Calculated properties

According to RPBE, tetragonal La₂RuAlO₆ (P4/mmm) has a density of states within about 0.2 eV of the Fermi level of 0.359 states/eV per atom.
At the PBE+D3(BJ) level, trigonal SnMoSe₄ (P-3m1) shows a formation energy of -0.3 eV/atom.